Simulation summary

When a parallel bilayer of Bi2Se3 in AbCaB CaBcA stacking (site letters run upward through the stack, cations lowercase and anions uppercase) is calculated with optB86b-vdW (remark: not checked against measurements), the wavenumber of the rigid-layer shear mode is 14.7 cm⁻¹ and the ω_LBM (rigid layers) is 19.2 cm⁻¹.
We ran optB86b-vdW on a bilayer of H-MoSTe (Te-Mo-S from the bottom) on H-MoSTe (S-Mo-Te from the bottom) in AbA CbC stacking (site letters run upward through the stack, cations lowercase and anions uppercase) (remark: not checked against measurements) and found that its wavenumber of the rigid-layer shear mode is 6.1 cm⁻¹ and its ω_LBM (rigid layers) is 25.6 cm⁻¹.
When a bilayer of BiTeCl (Cl-Bi-Te from the bottom) on BiTeCl (Te-Bi-Cl from the bottom) in AbC AbC stacking (site letters run upward through the stack, cations lowercase and anions uppercase) is calculated with optB86b-vdW (remark: not checked against measurements), the wavenumber of the rigid-layer shear mode is 14.5 cm⁻¹ and the ω_LBM (rigid layers) is 22.7 cm⁻¹.